SnPb2O6 in #12 by PBEsol → wavenumber of the lowest-lying optical phonon at the Brillouin zone centre (negative if imaginary) 79.49 cm^-1